DFT results

Task: estimate the HSE06 hybrid DFT result for hexagonal Sr-La-Cu-Ag compound SrLa2Cu3Ag3 (P-62m, no. 189).
Answer: theoretical band gap 0.00 eV